Simulation summary

KNaLuF5 [C2221], gap: HSE06, wavelength: 589, thickness: 500 / r²SCAN+rVV10 with independent particles and HSE06's gap, at 589 nm / refractive index at 589 nm (for photon energies below the direct gap) 1.44 / Δn at 589 nm (for hν < direct E_g) 0.009
rhombohedral Mg3MoO6 (magnesium molybdenum oxide) [R3, no. 146], gap: HSE06, wavelength: 589, thickness: 500 / r²SCAN with independent particles and HSE06's gap, at 589 nm / refractive index at 589 nm (for photon energies below the direct gap) 2.21 / Δn at 589 nm (for hν < direct E_g) 0.036
KGa5Sn8O16 [I-4], gap: G0W0, wavelength: 589, thickness: 500 / r²SCAN with independent particles and G0W0's gap, at 589 nm / refractive index at 589 nm (for photon energies below the direct gap) 1.86 / Δn at 589 nm (for hν < direct E_g) 0.014
trigonal Li2TiBr6 (lithium titanium bromide) [P-31m, no. 162], gap: HSE06, wavelength: 589, thickness: 500 / r²SCAN+rVV10 with independent particles and HSE06's gap, at 589 nm / refractive index at 589 nm (for photon energies below the direct gap) 2.40 / Δn at 589 nm (for hν < direct E_g) 0.014
rhombohedral BCa2ClN2 [R-3m, no. 166], gap: own, wavelength: 589, thickness: 500 / r²SCAN with independent particles and r²SCAN's gap, at 589 nm / refractive index at 589 nm (for photon energies below the direct gap) 1.95 / Δn at 589 nm (for hν < direct E_g) 0.188
tetragonal PbMoO4 (lead molybdenum oxide) [I41/amd, no. 141], gap: own, wavelength: 589, thickness: 500 / r²SCAN with independent particles and r²SCAN's gap, at 589 nm / refractive index at 589 nm (for photon energies below the direct gap) 2.30 / Δn at 589 nm (for hν < direct E_g) 0.233
orthorhombic Br2FK [Pmc21, no. 26], gap: HSE06, wavelength: 589, thickness: 500 / r²SCAN with independent particles and HSE06's gap, at 589 nm / refractive index at 589 nm (for photon energies below the direct gap) 1.85 / Δn at 589 nm (for hν < direct E_g) 0.476
rhombohedral AsB2NaO6 [R-3, no. 148], gap: HSE06, wavelength: 589, thickness: 500 / r²SCAN with independent particles and HSE06's gap, at 589 nm / refractive index at 589 nm (for photon energies below the direct gap) 1.73 / Δn at 589 nm (for hν < direct E_g) 0.114